Computed values

compound, symmetry, functional, CBM effective mass [m_0]
RhAuS2, C2/c, r²SCAN, 0.34